Calculated properties

crystal & space group & method & film extinction coefficient at 248 nm & film RI at 248 nm \\
\hline
Br₆HfV & R3 & r2SCAN+U with the gap of HSE06, with independent particles & 0.76 & 2.63 \\
half-Heusler BiNdNi & - & r2SCAN with the gap of HSE06, with independent particles & 2.85 & 2.50 \\
CuIn₃Sr₂ & Cm & r2SCAN, with independent particles & 1.91 & 1.09 \\
Bi₃Ca₄ & I4̄3d & r2SCAN, with independent particles & 2.39 & 1.74 \\
FeIr₄ & I4/m & r2SCAN, with independent particles & 3.10 & 1.28 \\
Cs₂GeO₁₂Te₃ & R3̄m & r2SCAN with the gap of HSE06, with independent particles & 0.27 & 2.01 \\
Al₃CoO₆ & R3 & r2SCAN+U with the gap of HSE06, with independent particles & 0.33 & 2.59 \\
Sc6VO12 & R-3 & r2SCAN, with independent particles & 0.22 & 2.56 \\